Calculated properties

compound, space group, system, theory, "nearest-neighbour distance d_NN of P (neighbour: Ga), charge +1 [angstrom]", "nearest-neighbour distance d_NN of P (neighbour: As), charge 0 [angstrom]", "nearest-neighbour distance d_NN of P (neighbour: Ga), charge -1 [angstrom]"
luzonite Ga3AlAs4, P-43m, "interstitial P, an ordered alloy", HSE06, 2.24, 2.26, 2.24